Calculated properties

Ni4Ir3Zn [C2/m]
functional: r2SCAN with spin–orbit coupling
magnetic anisotropy energy density: 6.89 MJ/m³
MCA energy: 1.1 meV per magnetic atom
magnetocrystalline anisotropy field μ₀H_A: 42 T
magnetic hardness parameter κ: 7.18
theoretical (BH)_max: 33 kJ/m³

WO(P₂O₇) [C2/m, monoclinic], Nb_W, at the chemical potential limit most favorable to the defect
functional: r2SCAN+rVV10 with HSE06 band edges
remark: further charges may be stable
formation energy with the Fermi level at midgap: 1.47 eV

LiBaUTe3 [Cmcm]
functional: DFT-HSE06
calculated energy band gap: 0.23 eV

Ba₂ScO₃F [I4mm, tetragonal], Cl_O, at (0, 0, 0.48) on Wyckoff site 2a, growth optimized to form this defect
functional: r2SCAN with HSE06 band edges
remark: further charges may be stable
formation energy with the Fermi level at midgap: 0.02 eV

Ni₃VTe₂S₂ [Cmm2, orthorhombic]
functional: DFT-r2SCAN
θ_CW: 113 K

FeGa₂(PO₄)₃ [C2, monoclinic], temp. 300 K
functional: r2SCAN+U
percentage contribution of four-phonon processes to the scattering of heat-carrying phonons: 7
percentage contribution of tunneling to thermal conductivity: 8

LaIrPtAl₅ [Imm2, orthorhombic]
functional: DFT-r2SCAN
Ir NQCC (absolute value): 19.0 MHz
maximum iridium nuclear quadrupole resonance (NQR) frequency: 10.2 MHz
EFG V_zz (Pt): 3.71 ×10²¹ V/m²
electric field gradient asymmetry η at the platinum nucleus: 0.22

SrVO₂(SeO₃)F [Pbca, orthorhombic], Vac_Sr
functional: r2SCAN with HSE06 band edges
(0/1-) defect level above the top of the valence band: 1.62 eV
(0/1-) defect level below the bottom of the conduction band: 2.86 eV
(1-/2-) defect level above the top of the valence band: 1.78 eV
(1-/2-) defect level below the bottom of the conduction band: 2.70 eV

NiIrO₄ [Cmmm, orthorhombic], 193Ir Mössbauer spectrum
functional: DFT-r2SCAN
Ir Mössbauer isomer shift with respect to iridium metal: 0.69 mm/s
quadrupole splitting ΔE_Q of Ir: 4.94 mm/s
EFG V_zz (Ir): 29.0 ×10²¹ V/m²
electric field gradient asymmetry η at the iridium nucleus: 0.82

Ca4MgAu [C2/c], 197Au Mössbauer spectrum
functional: DFT-r2SCAN
quadrupole splitting ΔE_Q of Au: 0.56 mm/s
EFG V_zz (Au): 5.12 ×10²¹ V/m²
electric field gradient asymmetry η at the gold nucleus: 0.41

Ag₂HgGeO₄ [Fmm2, orthorhombic], positive charge carriers (holes)
functional: HSE06 with spin–orbit coupling
maximum PF/τ at 300 K: 13 ×10¹⁰ W/(m K² s)
maximum PF/τ at 600 K: 21 ×10¹⁰ W/(m K² s)
maximum PF/τ at 900 K: 23 ×10¹⁰ W/(m K² s)

Ca₃Al₂Si₂ [Immm, orthorhombic]
functional: HSE06 with spin–orbit coupling
intrinsic S_cc(300 K): -5 uV/K

BiInS₂ [C2/c, monoclinic], positive charge carriers (holes)
functional: r2SCAN with spin–orbit coupling
remark: The undoped crystal's own electrons and holes change the coefficient by 10 μV/K or more up to 10²¹ per cm³ at 300 K, up to 10²¹ at 600 K and up to 10²¹ at 900 K, and the second set's often at heavier doping and lower temperature too. Those values, of which some even have their sign reversed, hang on the overlap, and on giving electrons and holes the same relaxation time. r2SCAN can close a real gap. HSE06 gives these bands no gap
thermopower S with 1e+18 carriers/cm³ at 300 K: -1 uV/K
thermopower S with 1e+19 carriers/cm³ at 300 K: -1 uV/K
thermopower S with 1e+21 carriers/cm³ at 300 K: -3 uV/K

Tl₂AgCrCl₆ [C2/m, monoclinic]
functional: r2SCAN with spin–orbit coupling
local orbital moment on Cr with [0.65 1 0.49] as the spin quantisation axis: -0.021 μ_B
local orbital moment on Cr with [0.01 0.15 1] as the spin quantisation axis: -0.020 μ_B

TiCoIrPt [Pmmm, orthorhombic]
functional: DFT-r2SCAN
energy above the convex hull: 1 meV per atom

K2MnBr4Cl2 [C2/m]
functional: r2SCAN with spin–orbit coupling
magnetic anisotropy energy density: 0.38 MJ/m³
MCA energy: 0.59 meV per magnetic atom